Calculated properties

PET-OMAD-S (machine-learned potential) run on rhombohedral AlIn5N7Y [#160], biaxially strained by +2% in the (0001) plane finished: atomic volume = 13 Å³/atom
DFT-r2SCAN run on monoclinic Ca5Pt4 [#12] finished: atomic volume = 24 Å³/atom
DFT-r2SCAN run on rhombohedral As3Cd2Ge2K [#166] finished: atomic volume = 26 Å³/atom
DFT-PBEsol run on NiCuZn2Se4 [I-42m] finished: atomic volume = 21 Å³/atom